DFT results

## the reaction HCHO* → CH2* + O* on Si-terminated ZrSi2(021) (axes c < a < b)
harmonic transition-state theory on rev-vdW-DF2 results
remark: this method missed its lab check on barriers
decadic logarithm of the forward rate coefficient in s⁻¹ at 200 °C: 6.7
decadic logarithm of the forward rate coefficient in s⁻¹ at 300 °C: 7.8
decadic logarithm of the forward rate coefficient in s⁻¹ at 400 °C: 8.6
log10 of the reverse rate constant in s⁻¹ at 300 °C, per site at unit coverages: -5.4
log10 of the fraction of gas-phase collisions with the surface that lead to reaction at 300 °C: 0.0

## β-Si₃N₄(0001) surface with 6.0 NH₂ and 6.0 NH groups per nm², C atom (in C8H11O2Si; bonded to 2 C and Si) of the adsorbed product of the step N-H* + SiPh(OMe)3 → N-SiPh(OMe)2* + MeOH, adsorption density 0.67 nm⁻²
r2SCAN on r2SCAN+rVV10 geometries results
remark: the product may have lower forms
ground-state QTAIM charge of C: -0.64 e
q_Bader(C) with the core hole (hole charge included): -1.48 e
screening electrons gained by the adsorbate with the core hole (Bader count, which overstates charge transfer): 0.10

## amorphous In-Ga-Zn oxide (In:Ga:Zn = 3:1:1), O atom (bonded to 4 In; 3.75 Å from the defect) at an O vacancy holding one H (charge -1; as H on metal; the missing O was bonded to 3 In; nearest metals In at 1.8 Å, In at 2.0 Å, In at 2.5 Å, Zn at 2.6 Å and In at 3.6 Å)
HSE06 on r2SCAN geometries results
remark: such values missed their lab check; a learned potential made the glass; metals trap two of the electrons, and in HSE06 such forms are almost never as stable as charge +1
oxygen-17 quadrupolar coupling C_Q: -1.37 MHz

## wurtzite AlN with Ga on 12.5% of the cation sites and La on 12.5% of the cation sites, stress-free, one quasi-random Al36Ga6La6N48 cell
LDA results
remark: the same calculation in r2SCAN+rVV10 missed its lab check
thickness-mode electromechanical coupling coefficient kt²: 7.1 %

## InGaZnO₄ (amorphous, 6.9 surface OH per nm²), Cl atom (bonded to Ga of the surface) of reacted Si2Cl6 (split into Cl5Si2 (on O) and Cl (on Ga)), adsorption density 0.86 nm⁻²
HSE06 ΔSCF on r2SCAN+rVV10 geometries results
remark: its lab check passed, but had no case like this; one small patch, and a learned potential made the glass; the surface is metastable, as it has a lower form; other products may be lower
Cl 2p3/2 binding energy (referenced to the vacuum level of the adsorbate-free surface, calibrated to one measured line): 203.54 eV

## otherwise clean Si(001)-2×1, with one Ge atom in the nearest like top site that isn't bonded to the site, reaction SiH2Cl* → SiH2* + Cl* (decomposition of an adsorbed fragment; the group's Cl moves to a surface Si atom that is three or more bonds from its site, and its Si atom bonds to a surface Si atom that is two bonds from its site) at the two atoms of one dimer (Si-SiH2Cl and Si-Cl), 2.36 nm² cell
r2SCAN+rVV10 results
zero-point energy correction to the activation energy: -0.02 eV

## gas-phase dissociative ionization e⁻ + SnH(OMe) → Sn(OMe) + H⁺ + 2 e⁻
B2GP-PLYP-D3(BJ)//ωB97X-D3(BJ) results
remark: not checked against measurements
0 K thermochemical threshold energy: 16.16 eV

## bulk ZnCl₂ crystal (Pna21), etch reaction ZnCl2(s) + TMEDA(g) → ZnCl2(TMEDA)(g) (TMEDA = tetramethylethylenediamine)
HSE06-D3(BJ)//r2SCAN+rVV10 results
remark: only r2SCAN+rVV10 has a lab check's verdict
ΔE_rxn per atom removed (overall reaction): -0.23 eV

## the gas-phase reaction Sn(dmamp)2 + HF → SnF(dmamp) + Hdmamp, dmamp: 1-dimethylamino-2-methyl-2-propoxo
PBE0-D3(BJ) results
remark: not checked against measurements
molar enthalpy of reaction, Δ_rH_m, at 298 K: -21.2 kJ mol⁻¹
ΔS_rxn at 298 K and 1 bar: 65 J/(mol K)

## P21/c monoclinic phase of HfO₂ with Al dopants at 6.25% of cation sites and charge-neutralizing O vacancies at 1.56% of sites, fully relaxed, single Hf₃₀Al₂O₆₃ SQS
r2SCAN+rVV10 results
average effective coordination number of Al: 5.2
mean Al bond length: 1.924 Å
average effective coordination number of Hf: 6.6
mean Hf bond length: 2.118 Å
average effective coordination number of O: 3.3
mean O bond length: 2.106 Å

## gas-phase reaction GeMe4 → GeMe3 + Me
a collision-limit estimate on r2SCAN-D4//PBE0-D3(BJ) results
remark: not checked against measurements
log10 of an upper bound on the high-pressure rate constant in s⁻¹ at 200 °C: -15.3
log10 of an upper bound on the high-pressure rate constant in s⁻¹ at 300 °C: -9.4
log10 of an upper bound on the high-pressure rate constant in s⁻¹ at 400 °C: -5.2

## gas-phase ion-pair formation e⁻ + Ni(MeCp)(allyl) → Ni(MeCp)⁺ + allyl⁻ + e⁻
r2SCAN-D4//ωB97X-D3(BJ) results
remark: not checked against measurements; the double hybrid and the other functionals disagree; a ground state's spin is unsure
0 K thermochemical threshold energy: 9.60 eV

## amorphous In-Zn mixed oxide with a molar In-to-Zn ratio of 1:1, 14 O atoms (those within 4 Å of the defect) at an O vacancy holding one H (charge +1; as H on metal; the missing O was bonded to 1 In and 3 Zn; nearest metals Zn at 1.9 Å, Zn at 2.0 Å, Zn at 2.2 Å, In at 2.4 Å and Zn at 3.0 Å)
r²SCAN results
remark: not checked against measurements; a learned potential made the glass; without the cell's charged background, about 0.2 eV higher per unit of positive charge
average initial-state O 1s core-level binding energy shift relative to the same atoms in the defect-free structure: 0.15 eV

## a-SiO₂ with an OH site density of 4.1 sites/nm², RuO4 adsorbed on a full inhibitor layer of butyl(dimethylamino)dimethylsilane (bound by SiMe2(nBu)(NMe2) + H* → SiC6H15* + C2H7N; 2.1 per nm²), 1.45 nm² supercell
HSE06-D3(BJ)//r2SCAN+rVV10 results
remark: not checked against measurements; one patch of a glass that a learned potential made; the slab has a lower form
ΔE_ads for the molecularly adsorbed state (negative = stable): -0.64 eV

## reaction MoO2(acac)2(g) + 2 N2H4(g) → Mo(s) + 4 HCN(g) + 6 CO(g) + 9 H2(g), acac: acetylacetonate
ωB97M(2) with measured sublimation enthalpies results
remark: the same calculation in ωB97M-V missed its lab check
ΔH_rxn(298 K): 9.91 eV

## one Cr atom on free-standing monolayer 1H-MoTe2 with O in place of one Te of the upper face, at its deepest site
r2SCAN+rVV10 results
out-of-plane position relative to the sheet center plane: 1.89 Å
Bader charge on the Cr atom: 0.89 e
atomic moment of chromium by Hirshfeld analysis: 3.47 Bohr magnetons
M_tot: 4 Bohr magnetons
r_min(Cr–O): 1.80 Å
r_min(Cr–Mo): 2.46 Å

## the reaction SiCl2CH3* → CH3* + SiCl2* on Si-terminated MnP-type RhSi(011) (axes b < a < c)
harmonic transition-state theory on optB88-vdW//rev-vdW-DF2 results
remark: the same calculation in rev-vdW-DF2 missed its lab check on barriers
decadic logarithm of the forward rate coefficient in s⁻¹ at 200 °C: 2.9
decadic logarithm of the forward rate coefficient in s⁻¹ at 300 °C: 4.6
decadic logarithm of the forward rate coefficient in s⁻¹ at 400 °C: 5.8
log10 of the reverse rate constant in s⁻¹ at 300 °C, per site at unit coverages: -0.2

## pair of neutral Sc and Se atoms in vacuum, lowest-energy electronic state found
scalar-relativistic r2SCAN results
energy of the HOMO with the atoms 0.6 Å apart: -4.19 eV
energy of the HOMO with the atoms 0.7 Å apart: -4.72 eV
energy of the HOMO with the atoms 0.8 Å apart: -3.50 eV
energy of the HOMO with the atoms 0.9 Å apart: -2.33 eV
energy of the HOMO with the atoms 1 Å apart: -3.30 eV
energy of the HOMO with the atoms 1.1 Å apart: -3.16 eV

## B2H6 adsorbed on bare InP(110), coverage 0.68 per nm², intact
HSE06-D3//r2SCAN+rVV10 results
remark: the same calculation in r2SCAN+rVV10 missed its lab check
ΔE_ads (negative means binding): -0.46 eV

## gaseous SiH3O⁺, singlet, rearranged, cation of: siloxy radical
ωB97X-D3(BJ) results
Hirshfeld partial charge on oxygen: -0.22 e

## gas-phase dissociative ionization e⁻ + SiHMe2 → SiMe2⁺ + H + 2 e⁻
r2SCAN-D4//ωB97X-D3(BJ) results
remark: not checked against measurements
0 K thermochemical threshold energy: 10.52 eV

## P-substituted Si₃Ge (P-4m2 host, 1.56% P occupancy of the Ge sites, 1.9×10²⁰ dopants per cm³), ordered-alloy model without spin-orbit coupling, periodic arrangement of neutral dopant atoms, undoped bulk r2SCAN cell dimensions
LAK on r2SCAN geometries results
remark: the same calculation in HSE06 missed its lab check
theoretical change in the gap between the host-like VBM and CBM on doping: -0.024 eV

## Si vacancy near the interface of pseudomorphic Si₀.₇₅Ge₀.₂₅ on Si(001), d_int = 0.7 Å in Si₀.₇₅Ge₀.₂₅ (interface #1), 1NN shell: 1 Ge, 3 Si
HSE results
remark: one site in one model; this method missed its lab check
(-1/-2) charge transition level above the Si VBM: 0.95 eV
(-1/-2) charge transition level below the CBM of Si: 0.17 eV

## 4H-SiC(0001), with one H on each top Si atom, reaction Si-H* + Ru(EtCp)2 → Si-Ru(EtCp)* + EtCpH (Ru(EtCp)2 = bis(ethylcyclopentadienyl)ruthenium), 0.98 nm² cell
HSE06-D3(BJ)//r2SCAN+rVV10 results
remark: not checked against measurements; on the hexagonally stacked one of this polytype's two terraces
overall energy change of reaction from isolated reactants to isolated products: 1.34 eV